First-principles data

Task: estimate the GGA-PBEsol result for Sr6SbP5 [P31m] (remark: doubtful: the gap is so narrow that the bands may be inverted).
Answer: hole effective mass mh* harmonically averaged over directions 0.543 m0